First-principles data

Compound & Case & Theory & Remark & Result \\
\hline
La diffusing along the Σ11 (113)[1-10] STGB of fcc Rh & - & RPBE & the same calculation in r2SCAN missed its lab check & Q ∥ [1-10] (incl. any defect formation) 2.91 eV; Q ∥ [33-2] (incl. any defect formation) 3.26 eV; activation energy in the easiest direction minus the bulk value 0.38 eV; E_a,gb(min) − E_a,bulk + ΔE_seg -1.21 eV \\
grain boundary diffusion of Ti in bcc W along the Σ5(310)[001] symmetric tilt boundary & - & PBEsol & the same calculation in r2SCAN missed its lab check & Q ∥ [001] (incl. any defect formation) 3.66 eV; Q ∥ [1-30] (incl. any defect formation) 3.66 eV; activation energy in the easiest direction minus the bulk value -1.63 eV; E_a,gb(min) − E_a,bulk + ΔE_seg -1.54 eV \\
lateral Ru transport along the coincidence interface of the (111) face of Rh with the Si-terminated (111) face of 3C-SiC & 4:3 lattice match, 30° rotation, strains of 0.7% and 0.7% in SiC & PBEsol & the same calculation in r2SCAN missed its lab check; an idealized interface & Q ∥ [-101] (incl. any defect formation) 3.78 eV; Q ∥ [1-21] (incl. any defect formation) 3.78 eV \\
lateral Ag transport along the coincidence interface of the (111) face of Cu with the Si-terminated (111) face of 3C-SiC & 13:9 lattice match, 13.9° rotation, strains of -1.4% and -1.4% in SiC & PBEsol & the same calculation in r2SCAN missed its lab check; an idealized interface & Q ∥ [-101] (incl. any defect formation) 1.67 eV; Q ∥ [1-21] (incl. any defect formation) 1.67 eV; activation energy in the easiest direction minus the bulk value -0.25 eV; E_a,gb(min) − E_a,bulk + ΔE_seg -0.31 eV \\
Mo diffusion in bulk Ru & - & PBEsol & the same calculation in r2SCAN missed its lab check & Arrhenius activation energy for diffusion, including any point-defect formation term 5.55 eV \\
C diffusion along the coincidence interface of Cu(111) with two sheets of 2H-MoS2 & 19:12 lattice match, 6.6° rotation, strains of -0.2% and -0.2% in MoS2 & RPBE+D4 & the same calculation in r2SCAN missed its lab check; an idealized interface & Q ∥ [-101] (incl. any defect formation) 0.94 eV; Q ∥ [1-21] (incl. any defect formation) 0.94 eV; activation energy in the easiest direction minus the bulk value -0.29 eV; E_a,gb(min) − E_a,bulk + ΔE_seg -0.50 eV \\
Si transport along the symmetric Σ13 (431)[-111] tilt grain boundary in bcc Mo & - & PBEsol & the same calculation in r2SCAN missed its lab check & Q ∥ [-111] (incl. any defect formation) 1.82 eV; Q ∥ [2-57] (incl. any defect formation) 2.98 eV; activation energy in the easiest direction minus the bulk value -2.25 eV; E_a,gb(min) − E_a,bulk + ΔE_seg -2.94 eV \\
carbon diffusion along the CSL heterointerface of Cu(111) and Ta-terminated TaN(0001) in the WC structure & 4:3 lattice match, 30° rotation, strains of -0.6% and -0.6% in TaN & PBEsol & the same calculation in r2SCAN missed its lab check; an idealized interface; some host atoms leave their sites in the lowest form & Q ∥ [-101] (incl. any defect formation) 0.39 eV; Q ∥ [1-21] (incl. any defect formation) 0.39 eV; activation energy in the easiest direction minus the bulk value -0.81 eV; E_a,gb(min) − E_a,bulk + ΔE_seg -2.76 eV \\
intergranular diffusion of Re along the Σ5 (310)[001] symmetrical tilt boundary in fcc Ir & - & r²SCAN & this method missed its lab check; may depend on the cell's width & Q ∥ [1-30] (incl. any defect formation) 2.86 eV \\
grain-boundary diffusion of H in the fcc Cu Σ5 (001) twist boundary & - & PBEsol & the same calculation in r2SCAN missed its lab check & Q ∥ [310] (incl. any defect formation) 0.28 eV; Q ∥ [-130] (incl. any defect formation) 0.28 eV; activation energy in the easiest direction minus the bulk value -0.13 eV; E_a,gb(min) − E_a,bulk + ΔE_seg -0.26 eV \\
H diffusion along the coincidence interface of Ru(0001) with two sheets of graphene & 13:16 interface supercell, layers twisted by 13.9°, graphene lattice strained -1% and -1% & r²SCAN+rVV10 & the same calculation in r2SCAN missed its lab check; an idealized interface & Q ∥ [2-1-10] (incl. any defect formation) 1.03 eV; Q ∥ [01-10] (incl. any defect formation) 1.03 eV; activation energy in the easiest direction minus the bulk value 0.49 eV; E_a,gb(min) − E_a,bulk + ΔE_seg -0.01 eV \\
lateral In diffusion within the coincidence-lattice interface of Ir(111) on Ti-terminated TiN(111) & 16:13 lattice match, 13.9° rotation, strains of 0.8% and 0.8% in TiN & r²SCAN & this method missed its lab check; an idealized interface; metastable, as the host can rebuild around the defect & Q ∥ [-101] (incl. any defect formation) 3.57 eV; Q ∥ [1-21] (incl. any defect formation) 3.57 eV; activation energy in the easiest direction minus the bulk value -0.37 eV; E_a,gb(min) − E_a,bulk + ΔE_seg -0.78 eV \\